Simulation summary

[DFT-HSE06] orthorhombic Sn2Ca5As6 (Pbam, #55): calculated minimum direct energy gap = 0.93 eV, ρ = 4.37 g/cm3, ΔE vs. competing phases = -14 meV atom⁻¹
[DFT-HSE06] monoclinic V3TlO8 (P21/m, #11): calculated E_g = 2.86 eV
[DFT-r2SCAN] trigonal InPd2Se3 (P-3m1, #164): charge-current spin polarization P_j (majority spin positive) = 0.00 %, ħω_p (minimum over directions) = 2.59 eV, largest principal plasma frequency = 3.22 eV, product of bulk resistivity and electron mean free path = 25.5 10⁻¹⁶ Ω m², best-axis resistivity scaling figure of merit ρ_0 × λ = 23.1 10⁻¹⁶ Ω m², ρλ along the worst axis = 32.1 10⁻¹⁶ Ω m²
[DFT-r2SCAN] orthorhombic CoTaGe (Pnma, #62): average volume per atom = 13.8 Å^3/atom
[r²SCAN+rVV10] Ag3TaTe4 (P-43m): shear elastic modulus = 11 GPa, Young's modulus (Y) = 27 GPa
[DFT-r2SCAN] triclinic Ga2BaSiSe6 (P1, #1): lattice thermal conductivity along the most conductive direction at 300 K (BTE, r2SCAN) = 0.77 W m-1 K-1
[AMSET without the carriers' screening of phonons (r²SCAN's bands fitted to HSE06's, with spin-orbit coupling)] ZnGaAsS (R3m): polar optical phonon (POP) fraction of intrinsic electron scattering at 600 K = 96 %, best-to-worst-axis S²σ ratio at 600 K from AMSET, at the electron concentration that maximizes the best-axis S²σ = 1.2, AMSET power factor at 600 K and optimal electron doping along the most favourable axis = 6.6 μW/(cm K²), σ (AMSET, n_e = 10¹⁹ cm⁻³, T = 600 K) = 236 S/cm, electron drift mobility μ computed using AMSET at a carrier density of 10¹⁹ cm⁻³ and 600 K = 147 cm²/(V s)
[Boltzmann equation in r²SCAN+rVV10] tetragonal In3AgSb2Te2 (P-4m2, #115) (remark: without scattering by electrons): max-to-min anisotropy ratio of the phonon thermal conductivity at 300 K from r²SCAN BTE calculations = 1.61, lowest principal lattice thermal conductivity at 300 K from the phonon Boltzmann equation with r2SCAN force constants = 1.94 W m-1 K-1, average lattice thermal conductivity at 300 K (r2SCAN+rVV10) = 2.7 W m-1 K-1
[DFT-r2SCAN] tetragonal ReTa2B2(221) (P4/mbm, #127): specific surface energy = 3.47 J m⁻²
[strained cells' stresses (r²SCAN)] tetragonal SnAu4O4 (P42/n, #86): longitudinal elastic modulus (AMSET input) = 79 GPa
[Meep, on r²SCAN+U with the gap of HSE06] Sr4MnTi3O12 (Im-3m): extinction ratio of the wire-grid polariser at a wavelength of 248 nm = 25.4 dB, 248 nm transmittance as a wire-grid polarizer = 48 %
[DFT-PBEsol] PrNdSb4 (C2/m): f-electron excitation energy to the unoccupied bands in the Hubbard-I approximation = 4.0 eV
[DFT-r2SCAN] orthorhombic IrAsS (Pca21, #29): shear elastic modulus = 123 GPa, Young's modulus (Y) = 300 GPa
[r²SCAN+U] orthorhombic lanthanum copper oxide (Cmce, #64): net spin moment = 0.00 μ_B/atom
[r²SCAN with the coupling to phonons] Sc2Mg2Ag (I4/mmm): r2SCAN Sommerfeld coefficient = 10.51 mJ/(mol K²)
[DFT-r2SCAN] cubic Sc4Te3 (I-43d, #220): average volume per atom = 23.1 Å^3/atom
[DFT-r2SCAN] rhombohedral lanthanum oxide fluoride (R-3m, #166): shear elastic modulus = 54 GPa, Young's modulus (Y) = 140 GPa
[DFT-r2SCAN] hexagonal GaCo4Tb (P6/mmm, #191): average volume per atom = 14.3 Å^3/atom
[HSEsol] Ga2Te3 (Cc): E_form = -0.40 eV/atom; vs measured: Ga2Te3 (F-43m): formation enthalpy = -193 kJ/mol (298 K, calorimetry)
[r²SCAN, at 300 K with vibrations] orthorhombic Mn3YBa2O7 (Pmmm, #47): r2SCAN volume at 300 K including vibrational effects = 13.85 Å^3/atom
[DFT-r2SCAN] tetragonal Sn2AlNb5(110) (I4/mcm, #140): specific surface energy = 1.89 J m⁻²
[DFT-HSE06] gamma-BaAlF5 (P21): calculated minimum direct energy gap = 9.94 eV
[r²SCAN+U] rhombohedral trinickel tellurate (R3, #146): net spin moment = 0.00 μ_B/atom
[linear response in r²SCAN] tetragonal TmTb3 (I4/mmm, #139): total EPC strength = 0.80